Simulation summary

[RPBE] Al diffusion along the Σ11 (113)[1-10] symmetric tilt grain boundary in fcc Rh (remark: the same calculation in r2SCAN missed its lab check): Al_Rh–V_Rh pair migration barrier along [11̄0] = 0.82 eV, Al_Rh–V_Rh pair migration barrier along [332̄] = 1.50 eV, migration activation energy E_m of interstitial(cy) Al parallel to [11̄0] = 1.81 eV, migration activation energy E_m of interstitial(cy) Al parallel to [332̄] = 1.91 eV